First-principles data

| Formula | Space group | System | Theory | Formation energy per atom [eV atom⁻¹] | experiment |
|---|---|---|---|---|---|
| GaTi<sub>4</sub>Ge<sub>2</sub>SbO<sub>16</sub> | Pmma, no. 51 | - | r2SCAN+rVV10 | -2.6 | - |
| ThAuIn | F-43m | - | r2SCANh | -0.8 | - |
| ordered Ba<sub>0.125</sub>Ca<sub>0.875</sub>Ta<sub>2</sub>O<sub>6</sub> | Cm, no. 8 | spin polarisation off | r2SCANh | -3.2 | - |
| RbKSeO<sub>3</sub> | P-3m1, no. 164 | - | r2SCAN | -1.6 | - |
| titanium vanadium oxide TiV<sub>2</sub>O<sub>7</sub> | R-3, no. 148 | - | r2SCAN+U | -2.6 | - |
| TaIr<sub>7</sub> intermetallic | P4/mmm, no. 123 | spin polarisation off | r2SCAN | -0.4 | - |
| MgZnGe<sub>2</sub>Te<sub>5</sub> | P3m1, no. 156 | - | r2SCAN+rVV10 | -0.2 | - |
| copper mercury aluminum selenide CuHg<sub>2</sub>AlSe<sub>4</sub> | I-4, no. 82 | - | HSE06+D3 | -0.5 | - |
| Ba<sub>11</sub>Ca<sub>6</sub>MgB<sub>12</sub>N<sub>24</sub> | Cm, no. 8 | - | r2SCAN+rVV10 | -1.3 | - |
| W4Mo3As14Te14 | P3 | - | optB86b-vdW | 0.0 | - |
| ScRu<sub>2</sub>Sn intermetallic | Fm-3m, no. 225 | - | r2SCAN | -0.5 | - |
| Na2Ba2(O2)3 | C2/m | - | r2SCAN | -1.7 | - |
| Ta5C3N3 | Cmcm | - | r2SCAN | -0.9 | - |
| Na<sub>2</sub>LiAgP<sub>2</sub>O<sub>7</sub> | C222<sub>1</sub>, no. 20 | - | r2SCAN+rVV10 | -2.2 | - |
| Ce<sub>2</sub>O(PO<sub>4</sub>)<sub>2</sub> | Cmce, no. 64 | - | r2SCAN+U | -3.1 | - |
| Ti2MnCo3 | R-3m | - | r2SCAN | -0.2 | - |
| tantalum chromium carbide Ta<sub>5</sub>Cr<sub>2</sub>C<sub>5</sub> | I4/mmm, no. 139 | - | r2SCAN | -0.6 | - |
| bismuth scandium oxide BiScO<sub>4</sub> | Pca2<sub>1</sub>, no. 29 | - | r2SCAN | -2.1 | - |
| palladium aluminum fluoride PdAl<sub>5</sub>F<sub>18</sub> | P-1, no. 2 | - | r2SCAN | -3.4 | - |
| calcium magnesium ruthenium oxide Ca<sub>4</sub>Mg<sub>2</sub>RuO<sub>4</sub> | I4/mmm, no. 139 | - | r2SCAN+rVV10 | -2.3 | - |
| Mn2FeGa2Al | Pmm2 | - | r2SCAN | -0.2 | - |
| lithium zinc aluminum sulfide LiZn<sub>2</sub>AlS<sub>4</sub> | Pc, no. 7 | - | r2SCAN | -1.2 | - |
| ordered Hg<sub>0.2</sub>Zn<sub>0.8</sub>Te<sub>0.6</sub>Se<sub>0.4</sub> | P1, no. 1 | - | r2SCAN+rVV10 | -0.5 | - |
| scandium monotelluride (ScTe) | P4/nmm, no. 129 | spin polarisation off | r2SCAN+rVV10 | -1.3 | - |
| strontium copper gallium arsenide Sr<sub>2</sub>CuGa<sub>2</sub>As<sub>3</sub> | P-6m2, no. 187 | - | r2SCAN+rVV10 | -0.8 | - |
| ZrGe | Cmcm | - | r2SCAN | -0.9 | - |
| MnMoO4 | R-3 | - | r2SCAN+U+rVV10 | -2.0 | MnMoO4 (C2/m): formation enthalpy = -284.8 kcal/mol (298 K, solution calorimetry) |
| bismuth copper oxide BiCuO<sub>2</sub> | P2<sub>1</sub>/m, no. 11 | - | r2SCAN+U+rVV10 | -1.0 | - |
| AcCl3 | P63/m | - | r2SCAN+rVV10 | -3.0 | - |
| Zr<sub>2</sub>CuBi<sub>3</sub> intermetallic | P-4m2, no. 115 | - | r2SCAN+rVV10 | -0.3 | - |
| tungsten silicide W<sub>2</sub>Si | P4<sub>2</sub>/mnm, no. 136 | - | r2SCAN | 0.0 | - |
| hafnium aluminum nitride Hf<sub>3</sub>Al<sub>3</sub>N | Fd-3m, no. 227 | - | r2SCAN | -0.9 | - |